Computed values

| formula | case | method | remark | initial-state O 1s binding-energy shift (relative to its element's mean in the defect-free film) [eV] | initial-state O 1s binding-energy shift (relative to the same atom without the defect) [eV] |
|---|---|---|---|---|---|
| amorphous InGaZnO₄ cooled from the melt at 3 K/ps | O atom (bonded to 1 In, 2 Ga and 1 Zn; 3.24 Å from the defect) at interstitial H (charge -1; as H on metal; nearest metals Zn at 1.7 Å, Zn at 1.9 Å, In at 2.2 Å, Ga at 2.7 Å and Ga at 3.1 Å) | r2SCAN | not checked against measurements; a learned potential made the glass; usually not the lowest form at this charge; includes a lasting rearrangement of the glass; without the cell's charged background, about 0.2 eV higher per unit of positive charge; with the core hole its sign may differ | 0.15 | 0.10 |